Computed values

capacitor at V = 0 (film: wurtzite AlN (0001), both electrodes: TiN (111) with Ti termination), 6 cation layers thick, TiN (NaCl structure) strained to the film's in-plane lattice, single-domain state, abrupt interfaces, layer 1 on the negative bound-charge side by r2SCAN+rVV10 (remark: not checked against measurements) → average cation charge from Bader analysis in cation layer 1 2.39 e, average cation charge from Bader analysis in cation layer 2 2.40 e, average cation charge from Bader analysis in cation layer 3 2.40 e, average cation charge from Bader analysis in cation layer 4 2.40 e, average cation charge from Bader analysis in cation layer 5 2.40 e, average cation charge from Bader analysis in cation layer 6 1.46 e
short-circuited Ru(0001)/Hf0.5Zr0.5O2(111)/Ru(0001) capacitor with a polar Pca2_1 film, 6 cation planes thick, ordered alloy, hcp Ru strained to fit the film, abrupt single-domain model, polarization counted from cubic fluorite, polarized from bottom to top, with one added H atom just above cation plane 1 from the bottom (by its place in the cubic fluorite), one per 45 Å², neutral cell, planes counted from the interface that the polarization points away from by r2SCAN+rVV10 (remark: not checked against measurements) → average cation charge from Bader analysis in cation layer 1 2.53 e, average cation charge from Bader analysis in cation layer 2 2.66 e, average cation charge from Bader analysis in cation layer 3 2.67 e, average cation charge from Bader analysis in cation layer 4 2.67 e, average cation charge from Bader analysis in cation layer 5 2.67 e, average cation charge from Bader analysis in cation layer 6 2.51 e
T-phase (P4mm) PbTiO3 (001) layer between two grounded Pt (001) contacts, 17 cation planes thick, ending in TiO2, at -3% biaxial strain, fcc Pt strained to fit the film, abrupt single-domain model, planes counted from the interface that the polarization points away from by r2SCAN+rVV10 (remark: not checked against measurements) → average cation charge from Bader analysis in cation layer 1 2.23 e, average cation charge from Bader analysis in cation layer 2 1.43 e, average cation charge from Bader analysis in cation layer 3 2.26 e, average cation charge from Bader analysis in cation layer 4 1.42 e, average cation charge from Bader analysis in cation layer 5 2.26 e, average cation charge from Bader analysis in cation layer 6 1.42 e
short-circuited Au(111)/Hf0.5Zr0.5O2(001)/Au(111) capacitor with a polar Pca2_1 film, tFE = 8 cation layers, ordered cations, fcc-Au strained to the FE lattice, abrupt monodomain model, P vs. cubic fluorite, layer 1 at the interface P points away from by r2SCAN+rVV10 (remark: not checked against measurements; an electrode reconstructed) → average cation charge from Bader analysis in cation layer 1 2.61 e, average cation charge from Bader analysis in cation layer 2 2.67 e, average cation charge from Bader analysis in cation layer 3 2.68 e, average cation charge from Bader analysis in cation layer 4 2.68 e, average cation charge from Bader analysis in cation layer 5 2.68 e, average cation charge from Bader analysis in cation layer 6 2.68 e
IrO2/o-Hf0.5Zr0.5O2/IrO2 stack in short circuit ((001)-oriented Pca2_1 film, O-terminated (100) electrodes), 4 cation planes thick, ordered alloy, rutile IrO2 strained to fit the film, abrupt single-domain model, polarization counted from cubic fluorite, polarity named as it started, planes counted from the interface that the polarization points away from by r2SCAN+rVV10 (remark: not checked against measurements; the film distorted out of its phase) → average cation charge from Bader analysis in cation layer 1 2.64 e, average cation charge from Bader analysis in cation layer 2 2.67 e, average cation charge from Bader analysis in cation layer 3 2.67 e, average cation charge from Bader analysis in cation layer 4 2.64 e
short-circuited IrAl(110)/Hf0.5Zr0.5O2(001)/IrAl(110) capacitor with a ferroelectric Pca2_1 film, 8 cation planes thick, ordered alloy, CsCl-type IrAl strained to fit the film, abrupt single-domain model, polarization counted from cubic fluorite, polarized from bottom to top, with one O vacancy in the outermost layer at the top interface, one per 79 Å², neutral cell, planes counted from the interface that the polarization points away from by r2SCAN+rVV10 (remark: not checked against measurements) → average cation charge from Bader analysis in cation layer 1 2.54 e, average cation charge from Bader analysis in cation layer 2 2.67 e, average cation charge from Bader analysis in cation layer 3 2.67 e, average cation charge from Bader analysis in cation layer 4 2.67 e, average cation charge from Bader analysis in cation layer 5 2.67 e, average cation charge from Bader analysis in cation layer 6 2.67 e
a shorted capacitor of polar (Pca21) Hf0.5Zr0.5O2 (111) between Pt(111) electrodes, 6 cation planes thick, ordered alloy, fcc Pt strained to fit the film, abrupt single-domain model, polarization counted from cubic fluorite, planes counted from the interface that the polarization points away from by r2SCAN+rVV10 (remark: not checked against measurements; an electrode reconstructed) → average cation charge from Bader analysis in cation layer 1 2.62 e, average cation charge from Bader analysis in cation layer 2 2.67 e, average cation charge from Bader analysis in cation layer 3 2.67 e, average cation charge from Bader analysis in cation layer 4 2.67 e, average cation charge from Bader analysis in cation layer 5 2.67 e, average cation charge from Bader analysis in cation layer 6 2.58 e
a shorted capacitor of wurtzite Al0.67Sc0.33N (0001) between Pt(111) electrodes, 8 cation planes thick, ordered alloy with zigzag chains of the rarer cation, fcc Pt strained to fit the film, single domain, with 1 N added for each outermost cation at its top interface, polarized toward the top interface, planes counted from the interface that the polarization points away from by r2SCAN+rVV10 (remark: not checked against measurements) → average cation charge from Bader analysis in cation layer 1 2.23 e, average cation charge from Bader analysis in cation layer 2 2.23 e, average cation charge from Bader analysis in cation layer 3 2.23 e, average cation charge from Bader analysis in cation layer 4 2.23 e, average cation charge from Bader analysis in cation layer 5 2.23 e, average cation charge from Bader analysis in cation layer 6 2.23 e
Al(111)/wz-Al0.67Sc0.33N(0001)/Al(111) heterostructure under short-circuit conditions, 8 cation planes thick, ordered alloy with zigzag chains of the rarer cation, fcc Al strained to fit the film, abrupt single-domain model, with 1/3 N added for each outermost cation at its top interface, polarized toward the top interface, planes counted from the interface that the polarization points away from by r2SCAN+rVV10 (remark: not checked against measurements; an electrode reconstructed) → average cation charge from Bader analysis in cation layer 1 2.22 e, average cation charge from Bader analysis in cation layer 2 2.23 e, average cation charge from Bader analysis in cation layer 3 2.22 e, average cation charge from Bader analysis in cation layer 4 2.23 e, average cation charge from Bader analysis in cation layer 5 2.23 e, average cation charge from Bader analysis in cation layer 6 2.23 e
wurtzite AlN(0001) sandwiched between short-circuited Ru(0001) electrodes, 6 cation planes thick, hcp Ru strained to fit the film, abrupt single-domain model, planes counted from the interface that the polarization points away from by r2SCAN+rVV10 (remark: not checked against measurements) → average cation charge from Bader analysis in cation layer 1 2.39 e, average cation charge from Bader analysis in cation layer 2 2.40 e, average cation charge from Bader analysis in cation layer 3 2.40 e, average cation charge from Bader analysis in cation layer 4 2.40 e, average cation charge from Bader analysis in cation layer 5 2.40 e, average cation charge from Bader analysis in cation layer 6 2.28 e